Simulation summary

| Formula | Symmetry | Case | measured | Theory | Theoretical bandgap [eV] |
|---|---|---|---|---|---|
| SnKP | P3m1 | - | - | ωB97X | 5.71 |
| BiYNa2Te3Se | Pm | under biaxial strain of +2% in the (010) plane | - | HISS | 2.27 |
| ZnMgS2 | Pmc21 | - | - | r2SCAN+D3(BJ)-ATM | 3.36 |
| hcp Al | P63/mmc | +1.6% uniaxial strain along [0001] | unstrained Al (Fm-3m): band gap 0 eV (a metal, no gap) | HISS | 0.00 |
| RhCo4Ta3 | Cmmm | - | - | HSE06 | 0.00 |
| BiSr2SbO6 | R-3 | under 8 GPa pressure | - | PBEsol | 2.42 |
| ZrHfMgCaN4 | P2/m | - | - | HSE06 | 1.73 |
| Ir2HfLa | P4/mmm | - | - | HSE06 | 0.00 |
| Nb2V2CN3 | P4mm | with the lattice vectors of Ti2Nb2CN3 | - | r2SCAN | 0.00 |
| VCdAgSO3 | P1 | - | - | HSE06 | 3.07 |
| GaSnAgF6 | P312 | with the lattice vectors of NaSnGaF6 | - | LAK | 3.00 |
| copper(II) oxide | R3m | - | - | HSE06 | 0.00 |